First-principles data

With PBE, we obtain for V_Si⁰ (site 2 of 3) in open-framework Si (Si24) (36 atoms per supercell) an average outward relaxation of the first-neighbor shell around the defect of -0.120 Å and a largest atomic shift in the host crystal of 0.230 Å.

Calculations on V_Si⁰ (next to 4 C) in GeSi3C3Sn in P3m1 (32 atoms per supercell) with r²SCAN yield an average outward relaxation of the first-neighbor shell around the defect of 0.235 Å and a largest atomic shift in the host crystal of 0.305 Å.

With PBEsol, we obtain for V_Sn⁰ in ordered Sn0.25Si0.25Ge0.5 in R3m (28 atoms per supercell) an average outward relaxation of the first-neighbor shell around the defect of -0.540 Å and a largest atomic shift in the host crystal of 0.690 Å.

With r²SCAN, we obtain for V_N⁰ (site 1 of 3) in ordered Hf0.25Ti1.75N in Amm2 (24 atoms per supercell) an average outward relaxation of the first-neighbor shell around the defect of 0.031 Å and a largest atomic shift in the host crystal of 0.058 Å.

With r²SCAN, we obtain for V_Na⁰ in NaHF2 in I4/mcm (32 atoms per supercell) an average outward relaxation of the first-neighbor shell around the defect of 0.110 Å and a largest atomic shift in the host crystal of 0.265 Å.

Calculations on S_Sn⁰ in Sn2PtS6 in P-3m1 (36 atoms per supercell) with PBE+D3(BJ) yield an average outward relaxation of the first-neighbor shell around the defect of -0.095 Å and a largest atomic shift in the host crystal of 0.124 Å.

Calculations on V_Ga⁰ (next to 2 P and 2 Sb) in InGa2PSb2 in Imm2 (30 atoms per supercell) with PBEsol yield an average outward relaxation of the first-neighbor shell around the defect of -0.241 Å and a largest atomic shift in the host crystal of 0.485 Å.

Calculations on V_N⁰ (next to 3 Al and 1 Ga) in GaAl2N3 in P6_3mc (48 atoms per supercell) with PBEsol yield an average outward relaxation of the first-neighbor shell around the defect of -0.041 Å and a largest atomic shift in the host crystal of 0.135 Å.

With PBEsol, we obtain for V_Ga⁰ in Ga2Al5As7 in P1 (28 atoms per supercell) an average outward relaxation of the first-neighbor shell around the defect of -0.267 Å and a largest atomic shift in the host crystal of 0.350 Å.

With PBEsol, we obtain for V_Ta⁰ (next to 5 As, 3 P and 1 Ta) in ordered TaAs1.5P0.5 in Cm (36 atoms per supercell) an average outward relaxation of the first-neighbor shell around the defect of -0.021 Å and a largest atomic shift in the host crystal of 0.127 Å.

Calculations on V_P⁰ (site 1 of 2) in Ti5CP4 in C2/m (30 atoms per supercell) with PBEsol yield an average outward relaxation of the first-neighbor shell around the defect of 0.120 Å and a largest atomic shift in the host crystal of 0.144 Å.

With PBEsol, we obtain for V_Ge⁰ in ilmenite-type MnGeO3 in R-3 (40 atoms per supercell) an average outward relaxation of the first-neighbor shell around the defect of 0.227 Å and a largest atomic shift in the host crystal of 0.425 Å.

With PBEsol, we obtain for Ni_B⁰ in LaNi2B2C in I4/mmm (30 atoms per supercell) an average outward relaxation of the first-neighbor shell around the defect of 0.347 Å and a largest atomic shift in the host crystal of 0.347 Å.

Calculations on Cd_Mg⁰ in ordered Mg0.5Cd0.5Se in R3m (28 atoms per supercell) with r²SCAN yield an average outward relaxation of the first-neighbor shell around the defect of 0.071 Å and a largest atomic shift in the host crystal of 0.075 Å.

With PBE+D3(BJ), we obtain for Se_S⁰ (site 2 of 3) in TaMoS3Se in P3m1 (24 atoms per supercell) an average outward relaxation of the first-neighbor shell around the defect of 0.040 Å and a largest atomic shift in the host crystal of 0.040 Å.

With PBEsol, we obtain for V_Al⁰ (next to 8 Al and 4 Ti) in Ti2WMoAl12 in I4/mmm (32 atoms per supercell) an average outward relaxation of the first-neighbor shell around the defect of -0.017 Å and a largest atomic shift in the host crystal of 0.042 Å.